Calculated properties

formula; system; method; remark; conduction valley energy at K relative to the CB edge, undoped host [eV]; change in the K-point conduction valley energy measured from the band edge due to doping [eV]
2H-MoS2 (P63/mmc) with a substitutional Ta_Mo density of 5.8×10²⁰ cm⁻³ (3.12% of the Mo sublattice); periodically doped bulk layered solid, neutral dopants, cell held at the pristine r2SCAN+rVV10 size and shape, no spin-orbit interaction; LAK on r²SCAN+rVV10 geometries; not checked against measurements; 0.038; 0.006